Calculated properties

1. intermetallic Fe2CoNi3 (Cmmm), (010)-oriented surface, 10.4 Å thick layer: DFT (r2SCAN) γ_surf 2.58 J/m²
2. intermetallic Pt2Pd3Zn2 (C2/m): mBEEF (remark: doubtful: it includes the strain energy of another functional's geometry) E_f -0.35 eV/atom
3. intermetallic Y2FeGa6 (Fm-3m), (111)-oriented surface, 14.8 Å thick layer: DFT-PBEsol magnetic moment 0.21 μB/atom
4. intermetallic Zr2NiZn3, (10-10) film, with a thickness of about 9 Å, orientation given in the ordered crystal's own axes: HSE12 density of states N(E) averaged over approximately E_F ± 0.2 eV 0.426 states/eV per atom, spin polarization near E_F 0.78 %, maximum local spin moment 0.849 μ_B
5. intermetallic Nb6WRh (Pm-3), neutral rhodium-on-niobium antisite, vs. pure elements, 32 atoms/cell: PET-OMAD-S (machine-learned potential) energy of formation -0.22 eV
6. Pd3AuSn2Sb6 (R-3), Ag substituting for Pd, 1 in 6: BLYP density of states N(E) averaged over approximately E_F ± 0.4 eV 0.458 states/eV per atom
7. InGaP2 (P3m1), (11-20) surface, 4.0 Å film: DFT (r2SCAN) conduction band minimum below the vacuum level 3.71 eV
8. Co5Ga6 (C2/m): DFT-PBEsol lattice parameter a 6.860 angstrom, lattice parameter b 12.01 angstrom, lattice parameter c 4.011 angstrom
9. WMoS3Se (Cm): HSE06+D3(BJ) calculated lowest direct band-gap energy E_dir 1.985 eV
10. Pb2SeTe (I4_1/amd): hybrid DFT (HSE06) lattice parameter a 6.366 angstrom, lattice parameter c 12.67 angstrom, theoretical density 8.032 g/cm³, nearest-neighbor distance averaged over all atoms 3.083 angstrom, closest atom–atom distance 3.049 angstrom
11. erbium oxyselenide (P-3m1), (11-20)-oriented surface, 3.7 Å thick layer: PET-OMat-S (machine-learned potential) γ_surf 0.90 J/m²
12. zirconium ruthenium silicide (ZrRuSi) (Cc), neutral ruthenium-on-zirconium antisite (11-fold site), 36-site supercell: hybrid DFT (HSE06) (remark: doubtful: the average over energy may be far from the value at the Fermi level itself, and can even change the other way) density of states N(E) averaged over approximately E_F ± 0.4 eV 0.282 states/eV per atom
13. intermetallic TiNbRu2 (P4/mmm), (110)-oriented surface, 8.6 Å thick layer: DFT (r2SCAN) nearest-neighbor distance averaged over all atoms 2.599 angstrom, film thickness measured between the outermost atomic centers 6.887 angstrom, closest atom–atom distance 2.492 angstrom
14. L12 Ni3Fe (Pm-3m), Hf substituting for Fe, 1 in 8: TM (remark: doubtful: it includes the strain energy of another functional's geometry) energy of substitution -0.86 eV
15. Hf3S3Se2Te (P3m1), neutral sulfur-on-tellurium antisite, vs. pure elements, 36 atoms/cell: HSE06+D3(BJ) (remark: doubtful: it includes the strain energy of another functional's geometry) energy of formation -1.31 eV
16. LiMn3Pt4Sn4 (P-43m): DFT (r2SCAN) volume 19.9 Å³/atom
17. rubidium silver chromium chloride (Rb2AgCrCl6) (Fm-3m), neutral silver vacancy, vs. pure elements, 40 atoms/cell: BEEF-vdW (remark: doubtful: it includes the strain energy of another functional's geometry) energy of formation 0.67 eV
18. USb (Pm-3m), (110) surface, 13.0 Å film: MGGAC WF 4.04 eV
19. tetragonal calcium tungstate, bismuth dopant on a calcium site, 1-in-8 replacement: r²SCAN0 calculated largest gap near E_F 4.492 eV, calculated gap between the highest occupied and lowest unoccupied levels 0.000 eV, total spin magnetic moment of the cell 1 μ_B, maximum local spin moment 0.202 μ_B
20. yttrium iridium palladium carbide (Y2IrPdC) (P4/mmm), neutral palladium vacancy, vs. pure elements, 40 atoms/cell: SevenNet-0 (machine-learned potential) energy of formation 0.86 eV
21. vanadium aluminum carbide (V3Al2C) (P4_132), cadmium dopant on an aluminum site, 1-in-8 replacement: optB88-vdW (remark: doubtful: it includes the strain energy of another functional's geometry) energy of substitution 1.45 eV
22. titanium tin platinum selenide (TiSn2Pt2Se10) (C2/m), sheet, 1-layer: HSE06+D3(BJ) (remark: doubtful: it includes the strain energy of another functional's geometry) E_f -0.44 eV/atom
23. intermetallic Co3Pd2 (P6_3/mmc): DFT-PBEsol bulk elastic modulus 218 GPa
24. RbH2OF (Pnma), bromine dopant on a fluorine site, 1-in-8 replacement: DFT-PBEsol energy of substitution 2.41 eV